First-principles data

* TiN(111), with a full layer of O in the places of the next N, and H on one O in three, O atom (bonded to N, and to Ti of the surface) of intact adsorbed NO, coverage 1.08 per nm²: r2SCAN+rVV10 (remark: an idealized termination; a bond of the surface opens) O–N bond length 1.42 angstrom, O–Ti bond length to the surface 1.86 angstrom, vertical position with respect to the top non-H surface atom prior to adsorption 1.5 angstrom
* a-Al₂O₃ (7.2 F/nm²), surface O atom (bonded to N of the adsorbate; 1.1 Å above the adsorbate-free surface's top heavy atom) beside reacted NF3 (split into NO (with O from the slab, with no bond to the surface) and 3 × F (on Al)), adsorption density 0.90 nm⁻²: r2SCAN+rVV10 (remark: one small patch, and a learned potential made the glass; the surface is metastable, as it has a lower form; other products may be lower) interatomic distance of the O-N bond (substrate to adsorbate) 1.08 angstrom
* clean (111) surface of rhodium, O atom (bonded to N) of intact adsorbed NO, adsorption density 1.01 nm⁻²: r2SCAN+rVV10 O–N bond length 1.20 angstrom, vertical position with respect to the top non-H surface atom prior to adsorption 2.5 angstrom
* pristine (010) facet of Pnma NiSi (smallest lattice constant b), O atom (bonded to N, and to Si of the surface) of intact adsorbed NO, adsorption density 0.89 nm⁻²: r2SCAN+rVV10 (remark: the thin slab distorts; the surface is metastable, as it has a lower form; at best metastable, as a reacted form is lower) O–N bond length 1.46 angstrom, O–Si bond length to the surface 1.69 angstrom, vertical position with respect to the top non-H surface atom prior to adsorption 1.3 angstrom
* clean (111) surface of copper, O atom (in NO; bonded to N) of reacted FNO (split into F (on Cu) and NO (on Cu)), adsorption density 1.14 nm⁻²: r2SCAN+rVV10 (remark: other products may be lower) O–N bond length 1.20 angstrom, vertical position with respect to the top non-H surface atom prior to adsorption 2.5 angstrom